Task: estimate the r2SCAN+U+rVV10 result for monoclinic VSCl (C2/m, no. 12) (temperature: 300).
Answer: share of the heat-carrying phonons' scattering that is by four-phonon collisions at 300 K by the Boltzmann equation in r2SCAN+U 4.1 % and free path beyond which half of the heat is carried at 300 K by the Boltzmann equation in r2SCAN+U 34.2 nm